Calculated properties

Task: estimate the hybrid DFT (HSE06) result for a neutral Cu vacancy in CuAl7 (space group P1) (32-atom cell, Cu-rich) (remark: doubtful: it includes the strain energy of another functional's geometry).
Answer: energy of formation 0.90 eV

Task: estimate the DFT (r2SCAN) result for a (100)-oriented Nb2Pd surface (space group Fmmm) (9.0 Å thin film).
Answer: near-Fermi-level density of states (DOS, window half-width ≈ 0.2 eV) 1.074 states/eV per atom

Task: estimate the hybrid DFT (HSE06) result for a (11-20)-oriented lead metastannate surface (space group R-3c) (11.6 Å thin film).
Answer: surface formation energy 1.08 J/m^2

Q: What does BLYP give for Ni(Rh) in Mg4IrRhSn2 (space group P-6m2) (site fraction 1/4) (remark: doubtful: it includes the strain energy of another functional's geometry)?
A: The substitution energy E_sub is 0.72 eV.

Task: estimate the DFT (PBEsol) result for a (100)-oriented Cr2As surface (space group P4/nmm) (10.5 Å thin film) (remark: doubtful).
Answer: surface formation energy 2.04 J/m^2

Task: estimate the SevenNet-0 (machine-learned potential) result for a (101)-oriented Zr4AuAs surface (space group P4/mcc) (6.3 Å thin film).
Answer: surface formation energy 1.28 J/m^2

Task: estimate the DFT (r2SCAN) result for neutral Bi(Sc) (site 2 of 3) in Sc5BiTe4 (space group Immm) (30-atom supercell).
Answer: near-Fermi-level density of states (DOS, window half-width ≈ 0.4 eV) 0.673 states/eV per atom

Task: estimate the HSEsol result for Mg4CuO5 (space group I4/mmm).
Answer: magnetic moment 0.10 Bohr magnetons per atom

Task: estimate the BEEF-vdW result for Pu4S3OF4 (space group I-42m) (remark: doubtful).
Answer: calculated band-gap energy 0.00 eV

Task: estimate the DFT (r2SCAN) result for Yb4H4Br3Cl (space group I4mm).
Answer: bulk modulus 23 GPa

Q: What does PET-OMat-S (machine-learned potential) give for RuCo4Si5 (space group P4/mmm)?
A: The mean atomic volume is 11.2 Å3/atom.

Q: What does r²SCAN+D3(BJ) give for CdZn2Se3 (space group P21/m)?
A: The mean atomic volume is 23.1 Å3/atom.